DFT results

crystal, symmetry, method, lowest optical phonon at the zone centre (negative if imaginary) [cm⁻¹]
In3GaAlN5, No. 160, DFT-r2SCAN, 57.17